With rev-vdW-DF2, we obtain for LiYGa4 in P-6m2 a density of electronic states g(E) within roughly 0.4 eV on either side of the Fermi level of 0.119 states/eV per atom. With PBE, we obtain for fcc iron a density of electronic states g(E) within roughly 0.4 eV on either side of the Fermi level of 1.582 states/eV per atom, a spin polarization around the Fermi energy of 14.25 %, a maximum local spin moment of 1.043 μ_B, an intraband plasma frequency ωp (isotropic average) of 7.645 eV and an orientationally averaged ρλ figure of merit of 3.669 10⁻¹⁶ Ω m². As measured, it has an ordered moment of 0.7 μB (γ (fcc), for Fe, approximate, metastable γ-Fe at low temperature). As measured, Fe (Im-3m) has a plasma energy of 4.1 eV. With PBE, we obtain for Cl on the C site (Cl_C) in Nb2WCN2 in P3m1 (1 out of 4) a density of electronic states g(E) within roughly 0.4 eV on either side of the Fermi level of 0.233 states/eV per atom. Calculations on B2 AuMg in Pm-3m with PBE yield a density of electronic states g(E) within roughly 0.4 eV on either side of the Fermi level of 0.287 states/eV per atom. With revPBE, we obtain for Pd6GeSi2 in P3 a density of electronic states g(E) within roughly 0.4 eV on either side of the Fermi level of 0.225 states/eV per atom. Calculations on W2Re2S4Te3Se in Pm with PBE yield a density of electronic states g(E) within roughly 0.4 eV on either side of the Fermi level of 0.439 states/eV per atom and a maximum local spin moment of 0.001 μ_B. Calculations on ordered Si0.125Ge0.875 in Cm with PBE yield a density of electronic states g(E) within roughly 0.4 eV on either side of the Fermi level of 0.059 states/eV per atom. With TPSS, we obtain for IrPtSi2 in Pmn2_1 a density of electronic states g(E) within roughly 0.4 eV on either side of the Fermi level of 0.156 states/eV per atom. Calculations on HfNb2Zr3Zn6 in Cmm2 with PBE yield a density of electronic states g(E) within roughly 0.4 eV on either side of the Fermi level of 0.707 states/eV per atom and an enthalpy of mixing ΔH_mix from the P4mm end members HfZrZn2 and NbZrZn2 of -0.189 meV per atom. With rev-vdW-DF2, we obtain for ordered Hf0.5Ti0.5Si2 in Pm a density of electronic states g(E) within roughly 0.4 eV on either side of the Fermi level of 0.288 states/eV per atom. Calculations on WReO6 in Cmmm with revTPSS yield a density of electronic states g(E) within roughly 0.4 eV on either side of the Fermi level of 0.211 states/eV per atom. Calculations on Li3Mg3Ag2 in Amm2 with PBE yield a density of electronic states g(E) within roughly 0.4 eV on either side of the Fermi level of 0.344 states/eV per atom. Calculations on cesium-I with r2SCAN yield a density of electronic states g(E) within roughly 0.4 eV on either side of the Fermi level of 1.162 states/eV per atom. Calculations on Bi2Se in I4_1/amd with PBEsol yield a density of electronic states g(E) within roughly 0.4 eV on either side of the Fermi level of 0.337 states/eV per atom. With LDA, we obtain for rocksalt titanium carbide in Fm-3m a density of electronic states g(E) within roughly 0.4 eV on either side of the Fermi level of 0.164 states/eV per atom. With PBEsol, we obtain for Zn substituting for Pt in MnPtSb in F-43m (25% Zn) a density of electronic states g(E) within roughly 0.4 eV on either side of the Fermi level of 0.336 states/eV per atom, a spin polarization around the Fermi energy of 10.46 %, a net spin magnetization integrated over the cell of 17.83 μ_B and a maximum local spin moment of 3.986 μ_B.